Simulation summary

| compound | space group | system | functional | remark | result |
|---|---|---|---|---|---|
| LiSr2AgO4 | P4/mmm | +3% uniaxial strain along [001], other dimensions held | HSE | - | computed band gap 2.30 eV |
| Sc2HfO4 | No. 65 | - | SevenNet-0 (machine-learned potential) | - | average volume per atom 12.6 A^3/atom |
| Co2RhNi3Cd6 | No. 71 | fixed Co2RhNi3Zn6 cell | LDA (VWN) | - | electronic DOS in a window of about ±0.4 eV centered on the Fermi energy 0.618 states/eV per atom |
| Cd2LaZn3 | No. 191 | fixed Mg2LaZn3 cell | MS2 | - | electronic DOS in a window of about ±0.2 eV centered on the Fermi energy 0.404 states/eV per atom |
| NbAg4 | No. 87 | - | r²SCAN | - | average volume per atom 17.3 A^3/atom |
| IrCuAl2 | No. 187 | fixed NiCuAl2 cell | DFT-LDA | doubtful | average band velocity magnitude at EF 5.347 10⁵ m/s |
| Ti2Ta2C3 | No. 12 | fixed Cr2Ta2C3 cell | r²SCAN | - | mean nearest-neighbour distance 1.988 Å; Ti-site bond length averaged over the 4 nearest neighbours 2.025 Å |
| La3GaO | P4/mmm | - | SCAN+rVV10 | - | average volume per atom 23.8 A^3/atom |
| LuCo2BGe | No. 107 | - | r²SCAN | - | formation energy from the elements -0.50 eV per atom |
| B4N2AsP | No. 6 | - | GGA-PBEsol | - | electronic DOS in a window of about ±0.2 eV centered on the Fermi energy 0.036 states/eV per atom |
| CdZn2HgSeTe3 | No. 8 | -1% (001) biaxial strain | sX-LDA | - | computed lowest direct band-gap energy E_dir 0.913 eV |
| YSc2AlN4 | No. 65 | - | rSCAN | - | hole effective mass (harmonic mean over directions) 0.384 m₀ |
| GaInNAs | No. 31 | - | r²SCAN | - | formation energy from the elements -0.25 eV per atom |
| Mg2CdZnSe2S2 | No. 38 | - | r2SCAN+D3(BJ)-ATM | doubtful: it includes the strain energy of another functional's geometry | mixing energy relative to Mg2CdZnSe4 and Mg2CdZnS4 in the Amm2 structure 7.868 meV atom⁻¹ |
| KNa2TlBrCl3 | Pm | +3% biaxial strain in the (001) plane | CAM-B3LYP | - | average volume per atom 29.7 A^3/atom |
| ordered GaP0.6Sb0.4 | No. 160 | +3% (11-20) biaxial strain | HSE | - | strain energy 20.62 meV atom⁻¹; ⟨σ∥⟩ (tension positive) 4.400 GPa |
| NaInSe2 | No. 164 | -3% biaxial strain in (0001), no Poisson relaxation | GGA-PBEsol | - | lowest optical phonon frequency at Γ (imaginary shown as negative) 113.7 cm⁻¹ |
| MoZr3Nb2N6 | No. 187 | - | HSE | - | computed band gap 0.00 eV |
| SrScIr4 | F-43m | - | HISS | - | average volume per atom 17.5 A^3/atom |
| cubic ReO3 | - | ε_[111] = +1.5%, uniaxial | r²SCAN | - | basal-plane ρλ 13.16 10⁻¹⁶ Ω m²; c-axis resistivity scaling figure of merit (ρ0λ) 12.78 10⁻¹⁶ Ω m²; strain energy 1.898 meV atom⁻¹; uniaxial stress (+ tensile, − compressive) 3.109 GPa |
| Al2Te3 | No. 9 | under 2 GPa | r2SCAN+D3(BJ) | without LO-TO splitting | top zone-centre optical mode 374 cm⁻¹ |
| Rb2CaMgAs2 | No. 115 | - | GGA-PBEsol | without LO-TO splitting | top zone-centre optical mode 247 cm⁻¹ |
| AgCu2Sn | I-4m2 | - | DFT-LDA | - | average volume per atom 14.9 A^3/atom |
| As2Se3 | No. 166 | +3.6% biaxial strain in (0001), no Poisson relaxation | r2SCAN+D3(BJ) | - | strain energy 25.07 meV atom⁻¹; ⟨σ∥⟩ (tension positive) 4.558 GPa |